First-principles data

an extra Mg atom in amorphous Ta39Al14N47, relaxed from the largest voids, mean over sites by r2SCAN (remark: a learned potential made the glass) → Bader charge of Mg (at the easiest hop's saddle) 1.69 e, Bader volume of Mg (at the easiest hop's saddle) 5.2 Å³, magnetic moment of Mg (at the easiest hop's saddle) 0 μB, distance from Mg to its nearest atom (at the easiest hop's saddle) 2.05 Å